Relaxed structures from a DFT study of cleavage through a sheet of Ta on Cu sites in the (100) plane of Cu (Fm-3m); 3.92 Ta per nm² or 1 per 4 primitive cells of the plane, neutral cell, cut between atomic planes 1.79 Å apart

They can include metastable forms, forms that only their symmetry keeps from distorting, and reference structures, such as a clean host or a free molecule. Many lattices were held, and may come from another functional. Learned potentials proposed many of the starting structures, and made any amorphous part.

A slab (31 Cu and 1 Ta atoms), relaxed in r2SCAN with the first 8 atoms held:
32
Lattice="5.0534 0 0 0 5.0534 0 0 0 25" pbc="T T F"
Cu 0 0 11.61
Cu 2.526 0 11.61
Cu 0 2.527 11.61
Cu 2.526 2.527 11.61
Cu 1.263 1.263 13.397
Cu 3.79 1.263 13.397
Cu 1.263 3.79 13.397
Cu 3.79 3.79 13.397
Cu 1.263 1.264 6.302
Cu 3.789 1.264 6.302
Cu 1.263 3.79 6.302
Cu 3.789 3.79 6.302
Cu 0 0 8.026
Cu 2.526 0 8.033
Cu 0 2.527 8.033
Cu 2.526 2.527 8.032
Cu 1.261 1.262 9.823
Cu 3.792 1.262 9.823
Cu 1.261 3.792 9.823
Cu 3.792 3.792 9.823
Cu 0 0 15.179
Cu 2.526 0 15.185
Cu 0 2.527 15.185
Cu 2.526 2.527 15.164
Cu 1.261 1.261 16.978
Cu 3.792 1.261 16.978
Cu 1.261 3.793 16.978
Cu 3.792 3.793 16.978
Cu 2.526 0 18.695
Cu 0 2.527 18.695
Cu 2.526 2.527 18.821
Ta 0 0 18.979

A periodic cell of the crystal with a sheet of the guest (Cu31Ta, net moment 0.4 μB), relaxed in r2SCAN with its height free:
{"group": "P4/mmm", "cell": {"a": 5.053, "c": 14.569}, "sites": [["Cu", "1a", 0, 0, 0], ["Cu", "1c", 0.5, 0.5, 0], ["Cu", "1d", 0.5, 0.5, 0.5], ["Cu", "2e", 0, 0.5, 0.5], ["Cu", "2f", 0, 0.5, 0], ["Cu", "2g", 0, 0, 0.2477], ["Cu", "2h", 0.5, 0.5, 0.2432], ["Cu", "4i", 0, 0.5, 0.2462], ["Cu", "8r", 0.2491, 0.2491, 0.1229], ["Cu", "8r", 0.2539, 0.2539, 0.3701], ["Ta", "1b", 0, 0, 0.5]]}
